r²SCAN+D3(BJ) predicts that LaInSe2 (P21) (remark: doubtful: it includes the strain energy of another functional's geometry) has a ΔEf of -1.6 eV/atom. r²SCAN+rVV10 gives Au2RuBr6 (R-3) a ΔEf of -0.4 eV/atom. HSE06 hybrid DFT predicts that Na2TlInF6 (R3) (+4.5% shear strain between [0001] and [11-20]) has a calculated band gap of 5.2 eV. PBEsol0 gives KIrTe2 (P-3m1) a volume of 27 Å³ per atom. DFT-LDA gives RbKZn2Sb2 (P-3m1) a ΔEf of -0.3 eV/atom. r2SCAN meta-GGA gives MgWSe4 (P2/c) (remark: without LO-TO splitting) an ω_max(Γ) of 274 cm-1. r²SCAN+SOC predicts that rock-salt InSe (Fm-3m) (remark: doubtful: it includes the strain energy of another functional's geometry) has a ΔEf of -0.5 eV/atom. In the lab, InSe (phase not stated) shows a formation enthalpy of -118 kJ/mol, or -0.6115 eV/atom (powder, 298.15 K, uncertainty 13 kJ/mol, auxiliary data not documented, oxygen combustion calorimetry). GGA-PBEsol gives Sr2La2Ag2SeS5 (Cm) (remark: doubtful) a directional harmonic mean hole mass ⟨1/mh*⟩⁻¹ of 0.465 m_e. HSE06+BSE gives Na2LiPO4 (I-42m) an Eb (lowest direct exciton) of 1.472 eV and a n_BSE(589 nm) of 1.595. GGA-PBEsol predicts that scheelite-type ScVO4 (I41/a) has an εs of 23. WC predicts that LuAlTa2O8 (Cmmm) has a ΔEf of -3.2 eV/atom. Hartree-Fock+SOC gives GaGeP (P3m1) (remark: without LO-TO splitting) an ω_max(Γ) of 415 cm-1.